Compound; Symmetry; System; Method; Remark; Result
MoB2S4; P-6; (0001) surface; r²SCAN+rVV10; -; surface energy γ 0.14 J m-2
KBaRh₃PtBi₄; P1; -; r²SCAN+rVV10; -; total magnetic moment per atom 0.00 μB/atom
Y₂₃AgAl₈O₄₈; Pm; gap: HSE06, wavelength: 589, thickness: 500; r²SCAN with independent particles and HSE06's gap, where absorption reaches 1 per μm; 0.43 eV above the gap; photon energy at α = 1 × 10⁴ cm⁻¹ 3.05 eV
NiIn3; Pnma; -; DFT (r2SCAN); -; "elastic shear modulus 31 GPa; Young's modulus (Y) 82 GPa"
Cs9Ag3As2I6; R-3m; -; r²SCAN+rVV10; -; V/N 41.9 Å³/atom
Ba₂ZnNiO₅; Amm2; -; r²SCAN+U; -; total magnetic moment per atom 0.00 μB/atom
TaRe₂C₂; R-3m; -; a learned potential, on a structure that the potential relaxed and DFT didn't; -; "V_MLIP (MLIP-relaxed geometry, not DFT-relaxed) 11.39 Å³/atom; E_f (MLIP energy and geometry, not DFT-relaxed) -0.161 eV atom⁻¹; energy relative to competing phases from a machine-learning potential, on a geometry optimized with the potential but not with DFT 161 meV per atom"
cubic BaTiO₃; Pm-3m; (211) surface; r²SCAN+rVV10; -; ionization potential 6.23 eV
LiAc₂CuO₂Se₂; P-4m2; -; DFT (r2SCAN); -; total magnetic moment per atom 0.00 μB/atom
Gd8Fe7O24; P-1; -; DFT (r2SCAN); -; V/N 11.6 Å³/atom
SrPtSi; P2₁3; -; DFT (r2SCAN); -; "elastic shear modulus 30 GPa; Young's modulus (Y) 81 GPa"
TaW₁₀Mo₃As; P4mm; -; DFT (r2SCAN); -; "equilibrium crystal shape (ECS) flatness 10.28; fractional area of the dominant set of symmetry-equivalent faces on the Wulff polyhedron 84 %; ⟨γ⟩_Wulff 0.74 J m-2; sphericity of the equilibrium crystal shape 0.43"